First-principles data

crystal, case, functional, remark, result
"InGaZnO4 (amorphous, quench rate = 270 K/ps)", "O atom (bonded to 2 In and 1 Ga; 3.27 Å from the defect) at interstitial H (charge +1; as a hydroxyl; nearest metals Zn at 2.6 Å, Zn at 2.6 Å, Zn at 2.7 Å, In at 2.9 Å and Ga at 3.1 Å)", LAK on r2SCAN geometries, such values missed their lab check; a learned potential made the glass, ¹⁷O quadrupolar coupling constant C_Q 3.71 MHz
α-cristobalite SiO2(101) with 4.9 Q³ silanols/nm², "C atom (in a molecule with no bond to the surface; bonded to 3 F and C; one of 2 alike) of intact adsorbed hexafluoroacetylacetone (enol), 0.61 nm⁻² coverage", r2SCAN ΔSCF on r2SCAN+rVV10 geometries, "its lab check passed, but had no case like this", "C 1s core-level binding energy (CLBE, from the surface's pre-adsorption vacuum level, aligned to one measured peak) 298.78 eV"
the reaction CH3N(CH2)CH2CN(CH)CH3* → CH3N(CH)CH2CN(CH)CH3* + H* on Al/Co-terminated CoAl(110), -, RPBE//rev-vdW-DF2, -, activation energy (Ea) relative to the adsorbed reactant state 0.63 eV
W-site Rh in free-standing 2H-WS2 single layer, -, dielectric-dependent range-separated hybrid r2SCAN, such values missed their lab check, trap level Et − Ev (+2/+1) -0.14 eV; trap depth Ec − Et (+2/+1) 3.07 eV; defect level ε(+2/+1) with respect to the vacuum level -6.57 eV; trap level Et − Ev (+1/0) 0.89 eV; trap depth Ec − Et (+1/0) 2.04 eV; defect level ε(+1/0) with respect to the vacuum level -5.54 eV